Calculated properties

We ran r2SCAN with HSE06 band edges on W_{i} in monoclinic ZrO2 (space group P2_1/c) (remark: a lower state may be missing; an unsure finite-size correction; such peaks were too low in GaN) and found that its photoluminescence peak energy for radiative recombination of a conduction-band electron with the defect in charge state +4 is 1.70 eV.

When a surface Ru atom (bonded to 9 Ru, and to Cl and Si of the adsorbate; level with the adsorbate-free surface's top heavy atom) beside reacted SiHCl3 (split into Cl2Si (on Ru), H (on Ru) and Cl (on Ru)) on bare Ru(0001) slab (surface concentration Γ = 0.99 nm⁻²) is calculated with r2SCAN on r2SCAN+rVV10 geometries (remark: other products may be lower), the atoms-in-molecules (AIM) charge on Ru in the ground state is 0.10 e and the Bader charge of Ru with the core hole (hole charge included) is -0.18 e.

We ran transition-state theory on HSE06-D3(BJ)//r2SCAN+rVV10 on the reaction O-H* + MoO2Cl2 → O-MoO2Cl* + HCl at a full inhibitor layer of ethanethiol (bound by EtSH + OH* → C2H5S* + H2O; 4.5 per nm²) on amorphous Al2O3 surface with an OH density of 7.2 nm⁻² (1.11 nm² slab cell, gas phase at 10 Pa) (remark: not checked against measurements; an unconfirmed saddle; one patch of a glass that a learned potential made; the separated products may be too high; the slab has a lower form; with estimated vibrations) and found that its log10(net TOF / s⁻¹) at 250 °C, without competing reactions is -4.9, its log10(net TOF / s⁻¹) at 400 °C, without competing reactions is -4.2 and its log10(net TOF / s⁻¹) at 550 °C, without competing reactions is -3.7.

When the reaction N-H* + Si(nBu)(OH)3 → N-Si(nBu)(OH)2* + H2O (Si(nBu)(OH)3 = butyltrihydroxysilane) on amorphous Si3N4 with 4.3 NH2 and 4.3 NH per nm² (1.16 nm² cell, gas at 10 Pa) is calculated with transition-state theory on optB88-vdW//r2SCAN+rVV10 (remark: r2SCAN+rVV10 missed its lab check on sticking probabilities; its edge-sharing tetrahedra may be unusually reactive; one patch of a glass that a learned potential made; the slab has a lower form; with estimated vibrations), the decadic logarithm of the rate coefficient in s⁻¹ for reaction out of the adsorbed state at 250 °C is -2.7.

We ran r²SCAN on Zn_{Al} in ScAl7N8 (space group Cm) (ordered-alloy cell, site 2a, N coordination number 4, mean interatomic distance to these N atoms 1.91 Å) and found that its shortest Zn–N bond length, q = 0 is 1.99 angstrom and its off-centre displacement of the Zn atom at charge 0 is 0.12 angstrom.

We ran r2SCAN-D4//ωB97X-D3(BJ) on gaseous PbH4 (name: lead tetrahydride) (remark: not checked against measurements; the ion is at best metastable) and found that its EA (adiabatic) is 0.15 eV and its vertical detachment energy of the anion is 1.46 eV.

We ran HISS on O vacancy decorated with 2 H atoms near the amorphous SiO2/amorphous InGaZnO4 interface (6.4 Å deep in a-InGaZnO4, measured from interface 1) (remark: one site in one model; shallow levels aren't counted; the passivant doesn't stay bonded at the defect; includes a wider rearrangement of the stack; its depth differs with its charge) and found that its stable charge state q at EF = EV (amorphous InGaZnO4) is 4 e and its defect charge state with the Fermi level at the conduction band edge of amorphous InGaZnO4 is 2 e.

When substitutional Rh at the Ni site 0.2 Å below the Al/Ni-terminated NiAl(110) surface is calculated with rev-vdW-DF2, the z(Rh) − z(top atoms of clean surface) is -0.12 angstrom, the off-site displacement of Rh is 0.07 angstrom, the distance from the rhodium atom to its nearest aluminum neighbor is 2.47 angstrom, the distance from the rhodium atom to its nearest nickel neighbor is 2.88 angstrom, the net Bader charge of Rh is -2.23 e and the max. host atom displacement is 0.04 angstrom.

When an O atom (of a hydroxyl; neighbours Zn at 1.96 Å (which has 4 O), Zn at 2.01 Å (4 O), In at 2.36 Å (5 O); H at 0.980 Å; 0.98 Å from the defect) at interstitial H (charge +1; as a hydroxyl; nearest metals Zn at 2.3 Å, Zn at 2.4 Å, Zn at 2.5 Å, Zn at 2.6 Å and In at 2.7 Å) in amorphous In-Ga-Zn oxide (In:Ga:Zn = 1:1:4) is calculated with LAK ΔSCF on r2SCAN geometries (remark: a learned potential made the glass; without the cell's charged background, about 0.2 eV higher per unit of positive charge), the core-electron binding energy shift ΔCEBE of O 1s from the O mean in the defect-free film is 2.10 eV.

When the gas-phase reaction Ru(allyl)2(CO)2 + H2 → Ru(allyl)H(CO)2 + propene is calculated with ωB97M(2)//PBE0-D3(BJ) (remark: not checked against measurements; oxidative addition wasn't searched), the Δ‡H (one step, 298 K, from separated reactants) is 124.3 kJ mol⁻¹.

We ran r²SCAN on interstitial O solute atom at the Σ27 asymmetric grain boundary of bcc Mo, (1 -4 1)/(-11 -4 5), 35.4° (rank 27 among 87 sites, lowest MLIP energy first, solute density 0.79 nm⁻²) (remark: not checked against measurements) and found that its ΔE_seg (reference: solute at its most stable site in bulk Mo, negative = favourable) is -1.91 eV.

When the Langmuir–Hinshelwood step WOF4* + AlH3* → AlH3F* + WOF3* on W(110) is calculated with rev-vdW-DF2, the TS W···F distance (bond cleavage) is 2.09 angstrom, the F···Al distance in the TS geometry (bond making) is 2.39 angstrom, the ν_imag of the transition state (magnitude, slab frozen) is 155 cm^-1, the q_Bader(ads) at the TS is -1.85 e and the ZPE correction to the forward barrier is -0.02 eV.